NaPbTlBr6 (sodium lead thallium bromide) (space group P312, no. 149); r2SCAN; theoretical density 4.925 g cm⁻³; average distance from each atom to its closest neighbor 2.840 angstrom; cell length a 7.353 angstrom; lattice parameter c 6.582 angstrom; mean distance d_avg of the 6 nearest atoms from the Na site 3.048 angstrom
Ga3In4Sb3As4 (space group R3m, no. 160); r2SCAN; theoretical density 5.499 g cm⁻³; average distance from each atom to its closest neighbor 2.600 angstrom; cell length a 4.327 angstrom; lattice parameter c 74.51 angstrom; mean distance d_avg of the 4 nearest atoms from the Sb site 2.729 angstrom